BaMnCuP2 [I-4m2] | r2SCAN+rVV10 | magnetic moment 0.80 μB/atom
tetragonal Cu2SrO2 [I41/amd] | r2SCAN | magnetic moment 0.00 μB/atom
orthorhombic CoTbGe2 [Cmcm] | r2SCAN | volume 17.5 Å³/atom
Cu with 0.15% In, 33 nm grains and Σ5(100) twist boundaries | VASP (PBEsol) with Borisov's relation | activation energy of the metal in the covered boundary 1.12 eV | solute left in the grains 0.002 at% | segregation energy -0.681 eV | log10 of the lifetime in hours 3.32
hexagonal Rh6SmAs4 [P-6m2] | r2SCAN | volume 15.7 Å³/atom
rhombohedral Sn2Zr2S7 [R-3m] | r2SCAN+rVV10 | density 4.23 g/cm³ | energy above competing phases 52 meV/atom | cohesive energy 4.85 eV/atom | states at Fermi level 0.22 per eV per atom
C-doped InP (2×10¹⁴ cm⁻³) under +0.6% strain | effective-mass theory with HSE06 parameters and dopant level, in ionisation statistics | freeze-out temperature 57.2 K
Si with 1×10¹⁷ cm⁻³ Ga at +0.45% strain | VASP (PBEsol) (remark: the next with an even envelope) | splitting to the next level 30.3 meV
LaIrInSn2 [P4/nmm], (001) surface | learned potential, on a structure that it relaxed and DFT didn't | adsorption energy of C by a learned potential, which relaxed the structure 2.55 eV | adsorption energy of CH3 by a learned potential, which relaxed the structure 0.50 eV | adsorption energy of C less that of CH3 by a learned potential, which relaxed the structure 2.05 eV
⅔ F + ⅓ H on Si(111) | VASP (PBE) | grafting energy -0.580 eV per site | ionisation potential 6.03 eV | electron affinity 5.46 eV
crystal of GaN with magnesium doping of 10^16.5 per cm³, thermally annealed at 800 °C following 1000 °C growth at anion share 1 under hydrogen at 10^−1 bar | Our DFT code (r2SCAN) (remark: hydrogen from H2 or its compound with the anion, whichever gives it the lower chemical potential) | Fermi level at 300 K 0.230 eV
tetragonal CoFePr2Si6(2 0 1) surface [P4mm], no spin | r2SCAN | surface energy 1.52 J/m2
hexagonal SnY2(11-20) surface [P63/mmc] | r2SCAN | surface energy 0.87 J/m2
cubic PdRuY2(1 1 0) surface [Fm-3m] | PBE | work function 3.54 eV
ZnIn2Se4 [Pmm2] | r2SCAN | formation energy -0.71 eV/atom
rhombohedral KSbB2O6 [R-3] | r2SCAN | magnetic moment 0.00 μB/atom
trigonal ThH2P2O6 [P-3m1] | r2SCAN+rVV10 | volume 14.0 Å³/atom
(Li, Ge) co-doped SnS–10% SnSe (10^18.55 cm⁻³ Li, 10^20.7 cm⁻³ Ge) annealed at 400 °C after growth at 400 °C in 10^−1.5 bar of hydrogen at anion share 1 | Our DFT code (r2SCAN) (remark: hydrogen from H2 or its compound with the anion, whichever gives it the lower chemical potential) | log10 of the holes per cm³ 19.79 | log10 of the solubility per cm³ 20.02 | supersaturation -0.0342 eV
tetragonal Pd6As2P [I4/mmm] | BEEF-vdW | magnetic moment 0.00 μB/atom
trigonal Ca2H3Br [P-3m1] | r2SCAN | density 3.01 g/cm³ | energy above competing phases 14 meV/atom | cohesive energy 3.17 eV/atom
MgBeNH [P3m1], face: (0 0 1) | r2SCAN | elongation of the equilibrium shape 1 | formation energy of a 5 nm particle -0.666 eV per atom | share of the equilibrium shape on {0001} 0.0 %
orthorhombic Sn2GaAuBa4 [Amm2] | r2SCAN+rVV10 | volume 36.7 Å³/atom
rhombohedral AcKO2 [R-3m] | HSE06 | calculated least direct gap 5.05 eV
InAlSiS4 [I222], (100) surface | HSE06, with the vacuum from r2SCAN | ionisation energy by HSE06 6.27 eV | electron affinity by HSE06 2.75 eV